crystal & space group & functional & C$_{44}$ [GPa] & ν$_H$ & polycrystalline P-wave velocity [km/s] & transverse sound velocity v$_t$ of the polycrystalline aggregate [km/s] & Debye temperature Θ$_D$ from the average sound velocity [K] \\
\hline
CaYPTe & R3m & SevenNet-0 (machine-learned potential) & 31.59 & 0.273 & 4.609 & 2.575 & 282.5 \\